Computed values

* clean W(110) surface, Cl atom (bonded to 3 W of the surface; one of 2 alike) of the adsorbed product of the step MoCl4* → MoCl3* + Cl* (earlier: MoCl5 dissociates at its bond to Cl), at a coverage of 0.88/nm²: r2SCAN+rVV10 (remark: the product may have lower forms) d_min(Cl_ads–W_surf) 2.49 Å, length of the longest bond from chlorine to surface tungsten 2.60 Å, height z (z = 0 at the top heavy atom of the adsorbate-free surface) 1.9 Å